Computed values

Task: estimate the DFT (LDA) result for AsS [C2/c, No. 15] (remark: doubtful).
Answer: effective mass of electrons 0.44 m0

Task: estimate the TASK result for Cd2Hg3ZnS6 [P3m1].
Answer: effective mass of electrons 0.15 m0

Q: What does r2SCAN+rVV10+SOC give for MgHg2ZnTe4 [P-4m2, No. 115] (-1% uniaxial strain along [001])?
A: The effective mass of electrons is 0.06 m0.

Task: estimate the GFN1-xTB (tight binding) result for TiSnPt2S8 [C2/m, No. 12] (remark: doubtful).
Answer: effective mass of electrons 0.92 m0

Q: What does BEEF-vdW give for skippenite (Bi2Se2Te) (+3.6% uniaxial strain along [0001])?
A: The effective mass of electrons is 0.15 m0.

Q: What does DFT-r2SCAN give for LiZnCdGaSe4 [I-4, No. 82] (+2.25% biaxial strain in the (110) plane)?
A: The effective mass of electrons is 0.17 m0.

Q: What does r2SCAN+D3(BJ) give for Al6Se5S [P3m1] (at 2 GPa)?
A: The effective mass of electrons is 0.42 m0.

Q: What does DFT (LDA) give for SrHfP2O8 [P-3, No. 147]?
A: The effective mass of electrons is 0.63 m0.